DFT results

- Mo4Zr4CN7 (space group Pm), neutral N vacancy (VN) (site 1 of 7), 32 atoms/cell: HSE06 DOS near EF (about ±0.4 eV) 0.289 states/eV per atom
- La5Si3O (space group Fmmm): r2SCAN DOS near EF (about ±0.4 eV) 0.788 states/eV per atom